Task: estimate the r2SCAN+D3(BJ) result for monoclinic Sc$_{2}$BiSbTe$_{6}$ [Pm] (remark: doubtful).
Answer: CBM effective mass 0.89 mₑ

Q: What does r2SCAN+SOC give for a neutral Sn vacancy (next to 6 Ni) in Ni3InSn5 [P6/mmm] (27-atom cell, from the pure elements) (remark: doubtful: it includes the strain energy of another functional's geometry)?
A: The formation enthalpy is 2.12 eV.

Task: estimate the PBEsol result for orthorhombic Rh$_{2}$AgZn$_{3}$(010) [Cmmm] (12.7 Å thick film).
Answer: workfunction 4.87 eV

Task: estimate the rMS-RPBEl result for rhombohedral Y$_{3}$Sc$_{2}$(11$\bar{2}$0) [R$\bar{3}$m] (3.4 Å thick film).
Answer: workfunction 2.85 eV

Q: What does HSE06 give for orthorhombic ordered Cs$_{0.75}$Rb$_{0.25}$CO [Amm2]?
A: The V/N is 21.3 Å³/atom.

Task: estimate the SOGGA result for rhombohedral ordered In$_{0.25}$Ga$_{0.75}$P$_{0.25}$As$_{0.75}$(11$\bar{2}$0) [R3m] (8.1 Å thick film) (remark: doubtful: it includes the strain energy of another functional's geometry).
Answer: E$_{surf}$ 0.63 J/m^2

Task: estimate the LDA result for a two-dimensional crystal of Zr$_{2}$TiS$_{6}$.
Answer: VBM depth below vacuum 6.43 eV

Task: estimate the vdW-DF-cx result for the neutral point defect Al$_\text{Ru}$ (next to 6 Al and 2 Ti) in tetragonal TiRu$_{6}$Al$_{5}$ [I4/mmm] (supercell size: 24 atoms, reference: pure elements) (remark: doubtful: it includes the strain energy of another functional's geometry).
Answer: formation enthalpy 0.02 eV

Task: estimate the PBEsol result for tetragonal RbCuFCl$_{2}$(100) [I4/mcm] (7.3 Å thick film).
Answer: calculated electronic band gap 0.00 eV

Q: What does r²SCAN give for a two-dimensional crystal of rhombohedral Ge$_{2}$Te$_{3}$ [R$\bar{3}$m] (1-layer slab)?
A: The density of states within about 0.2 eV of the Fermi energy is 0.554 states/eV per atom.

Task: estimate the BEEF-vdW result for cubic MgZrNi$_{2}$(110) [Fm$\bar{3}$m] (8.7 Å thick film).
Answer: density of states within about 0.2 eV of the Fermi energy 0.732 states/eV per atom

Q: What does HSE06 give for Zn substituting for Cu in NbIrCu4 [F-43m] (1 in 16) (remark: doubtful: it includes the strain energy of another functional's geometry)?
A: The ΔE$_{sub}$ is -0.16 eV.

Task: estimate the r²SCAN result for monoclinic La$_{3}$Zn$_{8}$In$_{3}$ [C2/m].
Answer: lattice constant a 14.35 Å, cell parameter along the b axis 9.707 Å and unit-cell edge length c 4.506 Å

Task: estimate the PBEsol result for monoclinic Ac$_{4}$Cu$_{3}$AgO$_{4}$SeS$_{3}$ [Cm].
Answer: hole effective mass (harmonic mean over directions) 0.611 mₑ and ΔE$_{mix}$ vs. I4mm Ac$_{4}$Cu$_{4}$O$_{4}$SeS$_{3}$ and I4mm Ac$_{4}$Ag$_{4}$O$_{4}$SeS$_{3}$ 9.974 meV per atom

Task: estimate the r²SCAN result for the point defect Si$_\text{Ge}$ (next to 4 Ge and 4 Zr) in tetragonal ZrAuGe$_{2}$ [P4/nmm] (1 in every 16 substituted).
Answer: ΔE$_{sub}$ 0.09 eV

Task: estimate the SCAN+rVV10 result for the point defect Br$_\text{O}$ (site 1 of 4) in monoclinic SrAl$_{4}$O$_{7}$ [C2/c] (1 in every 28 substituted) (remark: doubtful: it includes the strain energy of another functional's geometry).
Answer: ΔE$_{sub}$ 7.02 eV